Computed values

* hexagonal La2O3 (P-3m1), point defect O(i), charge +1, spin 1/2, about Ci symmetry, nucleus: La with 7 O at 2.28 to 2.73 Å, 2.55 Å from the atom with the most spin, mean of 2 alike: HSE06 (remark: this charge is never the stable one; the isotropic part lacks core polarization) isotropic hyperfine constant a_iso of ¹³⁹La 17.1 MHz, anisotropic HF constant b of ¹³⁹La (defined by A∥ = a + 2b) 20.7 MHz